## OH-terminated amorphous InGaZnO<sub>4</sub> (6.9 OH nm⁻²), band of the bend of OH bonded to Ga and In (one mode per cell) at the reacting site after the step O-HfCl3* + H2O → O-HfCl2(OH)* + HCl (earlier: HfCl4 binds at O-H and loses Cl as HCl), 1.2 nm² cell
r2SCAN+rVV10 results
remark: one small patch, and a learned potential made the glass; other bonds also changed, which the equation doesn't show; the product may have lower forms
share of the named motion in the band: 74 %

## α-cristobalite SiO<sub>2</sub>(101) with a single-silanol density of 4.9 nm⁻², band of the rock of CH3 bonded to Si (mixed with the antisymmetric Si-C stretch of CH3 bonded to Si; motion of the slab's own bonds; the 3rd highest in wavenumber of 3 such; 2 modes per cell) at the reacting site before the step O-SiMe3* + SiH2(NEt2)2 → O-SiH2(NEt2)* + SiMe3(NEt2) (earlier: SiMe3(NMe2) binds at O-H and loses NMe2 as HNMe2), 1.6 nm² cell
r2SCAN+rVV10 results
remark: less sure, as it couples to atoms that were held
share of the named motion in the band: 51 %